Computed values

1. MnZnTe2 (space group P-3m1), (10-10) surface, 7.1 Å film: DFT (LDA) (remark: doubtful: it includes the strain energy of another functional's geometry) surface energy per unit area 0.5 J m-2
2. CaIn2Si2 (space group P4mm): rSCAN electronic DOS in a window of about ±0.4 eV centered on the Fermi energy 0.154 states/eV per atom
3. Li2TaSbO6 (space group R-3), (11-20) surface, 7.8 Å film: DFT-r2SCAN surface energy per unit area 1.6 J m-2
4. MoGeSi (space group I4mm): PBE+D2 (remark: doubtful: it includes the strain energy of another functional's geometry) formation energy per atom -0.3 eV per atom
5. ordered Zn0.75Cd0.25Te (space group P-43m, #215): PET-MAD-S 1.6 (machine-learned potential) average volume per atom 30 Å³ per atom
6. ordered SnS1.25Se0.75 (space group Pm, #6), nanosheet, 1-layer-thick film: PBE+D3(BJ) cleaving energy 0.3 J m-2
7. ordered Hf0.5Zr0.5C (10-10) surface (space group R-3m, #166), film thickness 5.7 Å: DFT-r2SCAN surface energy per unit area 4.0 J m-2
8. TaAlB4 (space group Pmmm, #47), neutral boron vacancy (site 2 of 2), 24-atom host supercell: DFT-PBEsol electronic DOS in a window of about ±0.4 eV centered on the Fermi energy 0.182 states/eV per atom
9. ZrTiSe2Te2 (space group Pm), sheet, 3 layers: PBE+D3(BJ) mean NN distance 2.651 angstrom, out-of-plane distance between the outermost atoms 16.00 angstrom, average interlayer spacing 6.287 angstrom
10. GeO2 (001) surface (space group P43212, #96), film thickness 9.1 Å: HSE06@PBE electron affinity (EA) 5.8 eV
11. CoNi2 (0001) surface (space group P-3m1, #164), film thickness 6.0 Å: DFT-r2SCAN theoretical Eg 0.0 eV
12. rock-salt PbSe (space group Fm-3m): DFT-PBEsol polycrystalline shear modulus in the Voigt-Reuss-Hill approximation 29.43 GPa, VRH Young's modulus 74.66 GPa, C11 135.3 GPa, C12 12.98 GPa, C44 17.16 GPa, Voigt-Reuss-Hill Poisson ratio ν_VRH 0.269 [experimental value: shear modulus = 25.3 GPa (300 K, from measured sound speeds, ultrasonic pulse-echo), Young's modulus = 64.8 GPa, C11 = 124 GPa (cubic), C12 = 19 GPa (300 K), C44 = 16 GPa (cubic), Poisson's ratio = 0.27 (polycrystal)]
13. GeSi3C3Sn (space group P3m1, #156), carbon-site nitrogen (next to 4 Si), 8.33% N-doped: DFT-r2SCAN electronic DOS in a window of about ±0.4 eV centered on the Fermi energy 0.143 states/eV per atom
14. SnSSe (space group C2/m), sheet, 3 layers: PBEsol+D3 VBM depth below vacuum 6.3 eV
15. CdZn2S3 (100) surface (space group I-4m2, #119), film thickness 3.9 Å: HSE06@PBE theoretical minimum direct band gap 3.391 eV
16. Ni3RuSi8 (space group Pm-3m, #221): DFT-PBEsol (remark: doubtful: it includes the strain energy of another functional's geometry) energy of mixing ΔE_mix (reference states: NiSi2 and RuSi2, both in space group Fm-3m) -53.81 meV atom⁻¹
17. B-Ta2O5, oxygen-site nitrogen (site 1 of 3), 5% N-doped: DFT-r2SCAN lattice parameter a 12.92 angstrom, cell length b 4.875 angstrom, cell length c 5.545 angstrom, avg. dopant–NN distance (2 neighbors) 1.982 angstrom, ΔV_atom/V_atom 0.782 %
18. HfVO4 (100) surface (space group P-421m, #113), film thickness 7.0 Å: DFT-PBEsol net magnetization 0.2 μB per atom
19. ordered Sn0.5GeSi1.5N4 (space group C2, #5), neutral nitrogen vacancy (site 3 of 4), pure-element reservoirs, 28-atom supercell: DFT-PBEsol E_form 2.0 eV
20. YNbO4 (001) surface (space group P2/c, #13), film thickness 7.9 Å: HSE06@PBE theoretical minimum direct band gap 5.706 eV [experimental value: bulk YNbO4 (C2/c): optical gap = 4.3 eV (luminescence excitation spectrum)]
21. Sn2SiGe3 (space group P3m1, #156): DFT-PBE (remark: doubtful: it includes the strain energy of another functional's geometry) formation energy per atom 0.1 eV per atom
22. ordered Hf0.5Zr0.25Ti0.25O2 (space group I-4, #82): r2SCANh (remark: doubtful: it includes the strain energy of another functional's geometry) energy of mixing ΔE_mix (reference states: HfZrO4 and HfTiO4, both in space group I41/a) 2.199 meV atom⁻¹
23. Ti2HfCN2 (space group I4/mmm), neutral Ti-on-Hf antisite, 30-atom cell, from the pure elements: PET-OMat-S (machine-learned potential) E_form 0.0 eV
24. MgCdHgO3 (space group Cm): DFT-r2SCAN (remark: doubtful: the gap is so narrow that the bands may be inverted) electron band mass 0.11 m₀